First-principles data

gas-phase reaction Cu(hfac)2(PH3) → Cu(hfac)2 + PH3, hfac: hexafluoroacetylacetonato; a collision-limit estimate on ωB97M(2)//PBE0-D3(BJ) (remark: not checked against measurements); log10 of the upper limit to the high-pressure-limit rate constant (s⁻¹) at 200 °C 12.9
bare Mo(110), MoO2Br2 adsorbed on a full inhibitor layer of bis(dimethylamino)dimethylsilane (bound by SiMe2(NMe2)2 → SiC6H17N2* + ½ H2; 2.0 per nm²), less one molecule per cell,, 1.54 nm² cell; transition-state theory on rev-vdW-DF2//r²SCAN+rVV10 (remark: not checked against measurements; with estimated vibrations); Arrhenius activation energy of molecular desorption at 400 °C 5.31 eV; common logarithm of k_des in s⁻¹ for the molecularly adsorbed species leaving intact at 250 °C -33.0; common logarithm of k_des in s⁻¹ for the molecularly adsorbed species leaving intact at 400 °C -21.6; common logarithm of k_des in s⁻¹ for the molecularly adsorbed species leaving intact at 550 °C -14.3